{"compound": "Ru(MeCp)2 adsorbed on Ru(0001) precovered with 7.5 NH per nm²", "system": "lateral cell area: 1.59 nm²", "method": "rev-vdW-DF2", "remark": "the layer has a lower arrangement that the search missed", "longest Ru-C bond length within the adsorbate [Å]": 2.21, "longest C-C bond length within the adsorbate [Å]": 1.50}